crystal	case	method	remark	Zn 2p3/2 BE (vs. E_vac of the adsorbate-free surface, one-point calibration to experiment) [eV]
hydroxylated w-ZnO(10-10), 3.0 OH_t + 3.0 OH_b + 3.0 H2O per nm²	surface Zn atom (bonded to 4 O, and to 2 O of the adsorbate; 1.2 Å below the adsorbate-free surface's top heavy atom) beside reacted acetylacetone (enol) (split into C5H7O2 (on Zn) and H (on O)), θ = 0.75 nm⁻²	r2SCAN ΔSCF on r2SCAN+rVV10 geometries	its calibration, in a metal, may not carry over; other products may be lower	1025.79